formula; symmetry; functional; remark; me* [m₀]
CaTaVO6; Cm; DFT-PBEsol; doubtful; 2.72
KAsS2; No. 164; DFT-r2SCAN; -; 0.23
BaSrInRh3O8; No. 160; DFT-r2SCAN; -; 1.25
Hf2SnPtS8; No. 156; DFT-r2SCAN; -; 0.56
K3Mg2F7; No. 139; DFT-PBEsol; -; 0.56
Ba4SnSiTe8; No. 6; DFT-r2SCAN; -; 0.59
SrBe2P2; No. 139; DFT-PBEsol; -; 0.37
InAlTe3; No. 36; r2SCAN+D3(BJ); -; 0.51
Cs2RbInF6; No. 148; DFT-PBEsol; -; 0.51
ordered AlAs0.25Sb0.75; No. 121; DFT-PBEsol; -; 0.18
Mg4ZnS2Te3; No. 160; DFT-r2SCAN; -; 0.21
Cs2AuCl; No. 160; DFT-r2SCAN; -; 0.45